{"compound": "amorphous SiO2 with 4.1 OH/nm²", "system": "reaction [C6H5N]H* + MoO2Cl2 → [C6H5N]MoO2Cl* + HCl at a full inhibitor layer of aniline (bound by aniline + OH* → C6H6N* + H2O; 3.4 per nm²), supercell area 1.45 nm², p_gas = 10 Pa", "method": "transition-state theory on ωB97M-V//r2SCAN+rVV10", "remark": "not checked against measurements; one patch of a glass that a learned potential made; the slab has a lower form; with estimated vibrations", "log10 of the rate constant of the reaction from the adsorbed state in s⁻¹ (400 °C)": -0.6}